HISS gives V_Au^{0} (site 3 of 7) in Au13Pd3 (Amm2) (cell size N_atoms = 32) a density of electronic states g(E) within roughly 0.4 eV on either side of the Fermi level of 0.216 states/eV per atom.

rev-vdW-DF2 gives Ir2TaTi5 (P-4m2) a density of electronic states g(E) within roughly 0.4 eV on either side of the Fermi level of 1.200 states/eV per atom.

PBEsol predicts that a neutral Sn-on-Pt antisite (site 2 of 3) in Ba2Pt4Ga3Sn (P-4m2) (30-atom cell) has a density of electronic states g(E) within roughly 0.4 eV on either side of the Fermi level of 0.493 states/eV per atom.

r2SCAN gives NbRu2NiAl2 (Amm2) a density of electronic states g(E) within roughly 0.4 eV on either side of the Fermi level of 0.523 states/eV per atom.

TASK predicts that V_Au^{0} in AuPt3La4 (Pm-3m) (cell size N_atoms = 32) has a density of electronic states g(E) within roughly 0.4 eV on either side of the Fermi level of 0.486 states/eV per atom.

SOGGA predicts that Al4RuNbTi2 (Pmmm) has a density of electronic states g(E) within roughly 0.4 eV on either side of the Fermi level of 0.648 states/eV per atom.

HSE06 gives dinickel boride (I4/mcm) a density of electronic states g(E) within roughly 0.4 eV on either side of the Fermi level of 0.385 states/eV per atom.

PBEsol+SOC gives Sb substituting for Ru in NbRu2Al (Fm-3m) (25% Sb) a density of electronic states g(E) within roughly 0.4 eV on either side of the Fermi level of 0.499 states/eV per atom.

HSE12s gives Mn substituting for Ti in TiZnIn2 (P4/mmm) (25% Mn) (remark: doubtful: the cells may be in different spin or electronic states, so their differences needn't come from the stated change) a density of electronic states g(E) within roughly 0.4 eV on either side of the Fermi level of 0.295 states/eV per atom.

SG4 predicts that Au_Cu in InCu2Mg (P63/mmc) (substituted fraction x = 1/12) has a density of electronic states g(E) within roughly 0.4 eV on either side of the Fermi level of 0.283 states/eV per atom.

PBEsol gives Ru substituting for Fe (next to 2 Se and 4 Te) in Fe2Te3Se (Pm) (1 in 8) a density of electronic states g(E) within roughly 0.4 eV on either side of the Fermi level of 0.284 states/eV per atom.

PBEsol predicts that VCr3Fe5 (Imm2) has a density of electronic states g(E) within roughly 0.4 eV on either side of the Fermi level of 1.134 states/eV per atom, a degree of spin polarisation around E_F of 26.98 %, a largest local magnetic moment (spin contribution) of 2.048 Bohr magnetons and a VCr8–VFe8 mixing energy (I4/mmm endmembers as reference) of 101.1 meV/atom.

PBEsol gives Al_Sn (site 3 of 8) in ordered Sn0.5Ge0.4375Si0.0625 (P1) (substituted fraction x = 1/16) a density of electronic states g(E) within roughly 0.4 eV on either side of the Fermi level of 0.146 states/eV per atom.

r2SCAN gives Au_Ag (site 5 of 5) in Cu3Ag5Co4 (P3m1) (Au doping level: 5%) a density of electronic states g(E) within roughly 0.4 eV on either side of the Fermi level of 0.557 states/eV per atom, a degree of spin polarisation around E_F of -49.70 %, a total spin moment m_s of the cell of 31.3 Bohr magnetons and a largest local magnetic moment (spin contribution) of 2.108 Bohr magnetons.

HISS gives Al_Zn in ZnRh2Y2 (Immm) (Al doping level: 16.7%) a density of electronic states g(E) within roughly 0.4 eV on either side of the Fermi level of 0.361 states/eV per atom.

HSE06 gives Ti_Nb in RuMoNb6 (Pm-3) (substituted fraction x = 1/24) a density of electronic states g(E) within roughly 0.4 eV on either side of the Fermi level of 0.776 states/eV per atom.